monoclinic β polymorph of Ga₂O₃ (C2/m) with O-site Se doping (site fraction 5.56%, dopant density 3.2×10²¹/cm³), q = 0 dopants in a periodic supercell, 3 Ga first neighbours incl. 1 tetrahedral Ga, undoped-host r2SCAN lattice parameters, scalar-relativistic by TASK on r2SCAN geometries (remark: not checked against measurements; the valence band edge is ill-defined) → theoretical centroid of the second-lowest in-gap impurity band, measured from the valence band maximum 0.73 eV, theoretical bottom of the second impurity band from the bottom of the gap, referenced to the valence band maximum 0.51 eV, theoretical E_top of the second-lowest in-gap impurity band − E_VBM 0.94 eV, occupation of the second-lowest in-gap impurity band 100 %, fraction on the selenium atom of the second-lowest impurity band in the gap 36 %, weight on atoms neighboring Se of the second-lowest impurity band in the band gap 10 %